formula; case; theory; Bader charge of W (ground state) [e]; Bader charge of W (with the core hole, counting its charge) [e]
pristine tungsten (110) substrate; "surface W atom (bonded to H and 10 W, and to 2 C of the adsorbate; 0.1 Å above the adsorbate-free surface's top heavy atom) beside intact adsorbed butanal, coverage 0.88 per nm²"; r²SCAN on r²SCAN+rVV10 geometries; 0.22; -0.34